W5Si6 in I4/mmm (elements: metals) was studied in r²SCAN, where its lowest antisite pair formation energy equals 3.35 eV.

Within r²SCAN, Ge2LaRu2 in I4/mmm (elements: metals) is found to have a lowest antisite pair formation energy of 3.48 eV.

NiSb2Y2 in I-42d (elements: metals) was studied in r2SCAN+rVV10 (remark: another defect is cheaper), where its lowest antisite pair formation energy equals 6.87 eV.

Ba6Ge5N2 in Pmmn was studied in r²SCAN, where its lowest antisite pair formation energy equals 3.03 eV.

Within r²SCAN, Al4La in I4/mmm (elements: metals) is found to have a lowest antisite pair formation energy of 3.05 eV.

half-Heusler PtSbSc (elements: metals) was studied in r²SCAN, where its lowest antisite pair formation energy equals 4.89 eV.

Within r²SCAN, Co15Au5N4 in P-3m1 (elements: metals) is found to have a lowest antisite pair formation energy of 1.10 eV.

Within r²SCAN, CoH2Th in Cmcm (elements: metals) (remark: another defect is cheaper) is found to have a lowest antisite pair formation energy of 7.04 eV.

CoFe2 in I4/mmm was studied in r²SCAN, where its lowest antisite pair formation energy equals 0.35 eV.

CoNi2Se in P4/nmm (elements: metals) was studied in r²SCAN, where its lowest antisite pair formation energy equals 0.21 eV.

Cd3Mn2Pt5 in P4/mmm (elements: metals) was studied in r²SCAN, where its lowest antisite pair formation energy equals 0.56 eV.

MnAl in Pmma was studied in r²SCAN, where its lowest antisite pair formation energy equals 0.86 eV.